Simulation summary

Compound & System & Theory & Remark & ¹⁷O quadrupole coupling constant (C_Q) [MHz] \\
\hline
amorphous InGaZnO$_4$ quenched at 270 K/ps & O atom (bonded to 3 Ga at 1.89 to 2.03 Å), no defects, quench #1 & HSE06 on r2SCAN geometries & such values missed their lab check; a learned potential made the glass & -4.42 \\